Simulation summary

## wurtzite aluminum nitride, (Zr_Al + Zr_Al) complex, charge -1, spin 1/2, about Cs symmetry, nucleus: Al with 4 N at 1.83 to 1.90 Å, 3.25 Å from the atom with the most spin, mean of 2 alike
r2SCAN on HSE06 geometries results
²⁷Al quadrupolar coupling constant: -3.24 MHz
atomic spin population (Voronoi partitioning): 0.005 electrons

## alpha-Al2O3 [R-3c], Hf on Al's site next to a vacancy of O, charge -1, spin 1, about C1 symmetry, nucleus: Al with 5 O at 1.83 to 2.07 Å, 2.65 Å from the atom with the most spin, mean of 2 alike
PBEsol on HSE06 geometries results
remark: the ground state is unsure
²⁷Al quadrupolar coupling constant: -8.39 MHz
atomic spin population (Voronoi partitioning): 0.191 electrons